DFT results

Q: What does DD-RSH-CAM give for LiAl2F7 (C2/c)?
A: The calculated VBM–CBM gap is 14.84 eV.